Computed values

1. Fe (Im-3m), (100) cleavage with As replacing Fe atoms at the fracture plane, As coverage 3.22 atoms nm⁻² or 1 per 4 primitive 1×1 cells, no net cell charge, cleavage through a 1.39 Å interlayer gap: r2SCAN on rescaled PBEsol geometries (remark: the same calculation in PBEsol missed its lab check) change in relaxed work of separation per As atom (bulk-to-surface segregation energy, negative if embrittling) -1.30 eV, relative shift of the relaxed separation work from the pure-crystal value -13.4 %